According to r2SCAN+D3(BJ), CdGa2Sb2 (space group Cmmm) has a calculated density of 6.897 g/cm^3, an average nearest-neighbor distance of 2.837 Å, a lattice constant a of 3.267 Å, a b-axis lattice constant of 24.64 Å, a c of 2.963 Å and a mean distance between the antimony site and the 8 closest atoms of 3.133 Å.

At the PBEsol level, BiHfLaKO6 (space group F-43m) shows a calculated density of 7.422 g/cm^3, an average nearest-neighbor distance of 2.231 Å, a lattice constant a of 8.397 Å and a mean distance between the bismuth site and the 6 closest atoms of 2.169 Å.